DFT results

| crystal | case | functional | remark | reaction enthalpy at 298 K [kJ mol⁻¹] | Δ_rG (298 K, 1 bar) [kJ mol⁻¹] | Δ_rG (500 K, 1 bar) [kJ mol⁻¹] | Δ_rG (700 K, 1 bar) [kJ mol⁻¹] |
|---|---|---|---|---|---|---|---|
| gas-phase reaction Ir(thd)(chd) + H2 → IrH(chd) + Hthd | chd: 1,3-cyclohexadiene, thd: 2,2,6,6-tetramethyl-3,5-heptanedionato | ωB97M-V//PBE0-D3(BJ) | not checked against measurements | 158.1 | 133 | 115 | 97 |